Computed values

Task: estimate the r²SCAN+rVV10 result for a surface Al atom (bonded to 6 Ru and 4 Al, and to I and Ti of the adsorbate; 0.1 Å below the adsorbate-free surface's top heavy atom; one of 2 alike) beside reacted TiI4 (split into I3Ti (on Al and Ru) and I (on Al and Ru)) on bare RuAl (110) substrate (coverage = 1.00/nm2) (remark: other products may be lower).
Answer: minimum bond distance r_min(Al–Ru) 2.47 Å, max. Al-Ru bond distance 2.59 Å, minimum bond distance r_min(Al–Al) 2.85 Å, maximum Al–Al bond length 2.97 Å, Al(surface)-I(adsorbate) bond distance 2.80 Å and Al(surface)-Ti(adsorbate) bond distance 2.81 Å